Simulation summary

Compound; Symmetry; Method; 400–700 nm absorption cross section per volume of a sphere in water in the small-particle limit [μm²/μm³]; 700–1350 nm absorption cross section per volume of a sphere in water in the small-particle limit [μm²/μm³]
rhombohedral BaPd₂Ge; R3̄m, #166; r²SCAN; 32; 5.5